Crystal  Space group  Case  Functional  Remark  Result
Zr2W2C3  R3m  -  LDA  -  density of states N(E) averaged over approximately E$_{F}$ ± 0.4 eV 0.391 states/eV per atom
BPt$_{2}$  P6$_{3}$/mmc  iridium on the platinum site, 25% Ir  PBE  -  density of states N(E) averaged over approximately E$_{F}$ ± 0.4 eV 0.502 states/eV per atom
Ge$_{3}$Si$_{3}$Ta$_{10}$  Fmm2  -  AM05  -  density of states N(E) averaged over approximately E$_{F}$ ± 0.4 eV 0.373 states/eV per atom
WSiGe  Pmmn  Al substituting for Ge, 1 in 8  PBE  -  density of states N(E) averaged over approximately E$_{F}$ ± 0.4 eV 0.225 states/eV per atom
hexagonal GePd$_{2}$  -  -  PBE  -  density of states N(E) averaged over approximately E$_{F}$ ± 0.4 eV 0.246 states/eV per atom
CNTi$_{2}$  Pmm2  oxygen on the carbon site, 12.5% O  PBEsol  doubtful  density of states N(E) averaged over approximately E$_{F}$ ± 0.4 eV 0.683 states/eV per atom
Heusler Co$_{2}$MnSi  -  mercury on the silicon site, 1 in 8  PW91  -  density of states N(E) averaged over approximately E$_{F}$ ± 0.4 eV 0.442 states/eV per atom; total spin magnetic moment of the cell 38.01 μB; maximum spin magnetic moment on a single atom 2.955 μB
CNb$_{2}$S MAX phase  -  neutral niobium vacancy, 32-atom cell  TPSS  -  density of states N(E) averaged over approximately E$_{F}$ ± 0.4 eV 0.368 states/eV per atom